Q: What does r2SCAN+rVV10 give for Ru(0001) bonded to LiF(110)?
A: The equilibrium interfacial distance d0 is 2.48 Å.

Task: estimate the r2SCAN+rVV10 with HSE06 band edges result for an Ir(111) (Fm-3m)/Rb2SnCl6(111) (Fm-3m) Schottky contact (remark: this method failed a lab check: a barrier's change between two metals on one substrate).
Answer: n-type SBH 0.913 eV and p-type SBH 2.86 eV